| crystal | system | method | remark | result |
|---|---|---|---|---|
| amorphous multicomponent oxide with In, Ga and Zn cations in a mole ratio of 1:1:4 | O atom (bonded to 1 Ga and 2 Zn; 2.84 Å from the defect) at an O vacancy holding one H (charge -1; as H on metal; the missing O was bonded to 1 In, 1 Ga and 2 Zn; nearest metals Ga at 1.9 Å, Zn at 2.1 Å, In at 2.4 Å, Zn at 2.6 Å and In at 3.3 Å) | LAK on r2SCAN geometries | such values missed their lab check; a learned potential made the glass; it may ionize in a larger cell; metals trap two of the electrons, and in HSE06 such forms are almost never as stable as charge +1 | ¹⁷O quadrupole coupling C_Q (eQV_zz/h) 5.39 MHz |
| amorphous indium zinc oxide with an atomic In:Zn ratio of 1:5 | O atom (bonded to 1 In and 3 Zn; 3.00 Å from the defect) at an O vacancy (charge +2; the missing O was bonded to 4 Zn; nearest metals Zn at 1.9 Å, Zn at 2.2 Å, Zn at 2.5 Å, Zn at 2.5 Å and Zn at 3.3 Å) | LAK on r2SCAN geometries | such values missed their lab check; a learned potential made the glass | ¹⁷O quadrupole coupling C_Q (eQV_zz/h) -3.42 MHz |
| amorphous indium zinc oxide with an atomic In:Zn ratio of 2:1 | O atom (bonded to 1 In and 3 Zn; 3.47 Å from the defect) at interstitial H (charge -1; as a hydroxyl; nearest metals Zn at 2.5 Å, In at 2.5 Å, Zn at 2.5 Å, In at 2.9 Å and Zn at 3.1 Å) | DFT-r2SCAN | such values missed their lab check; a learned potential made the glass; it may ionize in a larger cell; metals trap two of the electrons, and in HSE06 such forms are almost never as stable as charge +1 | ¹⁷O quadrupole coupling C_Q (eQV_zz/h) -1.82 MHz; η (EFG) 0.62 |
| amorphous multicomponent oxide with In, Ga and Zn cations in a mole ratio of 2:1:2 | O atom (bonded to 1 In and 2 Zn at 1.94 to 2.08 Å), pristine, quenched model 7 | LAK on r2SCAN geometries | such values missed their lab check; a learned potential made the glass | ¹⁷O quadrupole coupling C_Q (eQV_zz/h) -2.76 MHz |
| InGaZnO₄ (amorphous) | O atom (bonded to 1 In and 2 Ga; 3.47 Å from the defect) at an O vacancy holding one H (charge -1; as H on metal; the missing O was bonded to 1 In, 2 Ga and 1 Zn; nearest metals Ga at 1.5 Å, Zn at 1.7 Å, In at 2.4 Å, Ga at 2.5 Å and Ga at 2.9 Å) | LAK on r2SCAN geometries | such values missed their lab check; a learned potential made the glass; it may ionize in a larger cell; metals trap two of the electrons, and in HSE06 such forms are almost never as stable as charge +1 | ¹⁷O quadrupole coupling C_Q (eQV_zz/h) 4.21 MHz |
| amorphous indium gallium oxide with an atomic In:Ga ratio of 2:1 | O atom (bonded to 1 In and 2 Ga; 2.41 Å from the defect) at an O vacancy holding one H (charge -1; as H on metal; the missing O was bonded to 1 In and 2 Ga; nearest metals In at 1.5 Å, Ga at 2.1 Å, Ga at 2.1 Å, In at 3.2 Å and Ga at 3.4 Å) | LAK on r2SCAN geometries | such values missed their lab check; a learned potential made the glass; the structure isn't a minimum in HSE06; it may ionize in a larger cell; metals trap two of the electrons, and in HSE06 such forms are almost never as stable as charge +1 | ¹⁷O quadrupole coupling C_Q (eQV_zz/h) 5.38 MHz |
| amorphous gallium zinc oxide with an atomic Ga:Zn ratio of 5:1 | O atom (bonded to 3 Ga; 2.74 Å from the defect) at an O vacancy holding two H (charge 0; as two H on metals; the missing O was bonded to 3 Ga; nearest metals Ga at 1.8 Å, Ga at 2.1 Å, Ga at 2.2 Å, Ga at 3.1 Å and Zn at 3.4 Å) | HSE06 on r2SCAN geometries | such values missed their lab check; a learned potential made the glass | ¹⁷O quadrupole coupling C_Q (eQV_zz/h) 5.36 MHz |
| amorphous indium gallium oxide with an atomic In:Ga ratio of 1:5 | O atom (bonded to 1 In and 2 Ga at 1.86 to 2.11 Å) (the higher in coupling of 2 such), pristine, quenched model 4 | r2SCAN with semicore states | such values missed their lab check; a learned potential made the glass | ¹⁷O quadrupole coupling C_Q (eQV_zz/h) 4.89 MHz |